Calculated properties

PBEsol ΔSCF on r²SCAN+rVV10 geometries predicts that a surface Si atom (bonded to 2 Si, and to 2 O and Ru of the adsorbate; 0.1 Å above the adsorbate-free surface's top heavy atom; one of 2 alike) beside reacted RuO4 (split into Ru (on Si), 2 × OH (with H from the slab, on Si) and 2 × O (on Si)) on hydrogen-passivated Si(111) surface with one H per outermost Si atom (adsorption density 0.87 nm⁻²) (remark: its lab check passed, but had no case like this; other products may be lower) has a Si 2p3/2 binding energy (referenced to the vacuum level of the adsorbate-free surface, calibrated to one measured line) of 105.23 eV and a Si 2p3/2 relative binding energy (substrate line set to zero) of 1.10 eV. PBEsol ΔSCF on r²SCAN+rVV10 geometries predicts that a surface Si atom (bonded to 5 O; 2.0 Å below the adsorbate-free surface's top heavy atom) beside reacted SiPh(OMe)3 (split into C8H11O2Si (on O) and CH3O (on Si)) on dried non-crystalline SiO₂ with strained, surface-exposed Si and free OH at an areal density of 1.4 nm⁻² (adsorption density 0.69 nm⁻²) (remark: its lab check passed, but had no case like this; one small patch, and a learned potential made the glass; the surface is metastable, as it has a lower form; other products may be lower) has a Si 2p3/2 binding energy (referenced to the vacuum level of the adsorbate-free surface, calibrated to one measured line) of 109.27 eV and a Si 2p3/2 relative binding energy (substrate line set to zero) of 0.70 eV.